Simulation summary

With DFT (PBEsol), we obtain for CoCuInBi [Pmc2<sub>1</sub>] a cell parameter a of 3.984 Å, a b-axis lattice constant of 5.483 Å, a lattice constant c of 6.441 Å, a mass density of 10.54 g cm⁻³, an average nearest-neighbour interatomic distance of 2.591 Å and a minimum nearest-neighbour distance of 2.514 Å. With hybrid DFT (HSE06), we obtain for Rb<sub>3</sub>CrH<sub>6</sub> [Fm-3m] a cell parameter a of 8.864 Å, a mass density of 2.999 g cm⁻³, an average nearest-neighbour interatomic distance of 2.126 Å and a minimum nearest-neighbour distance of 1.748 Å.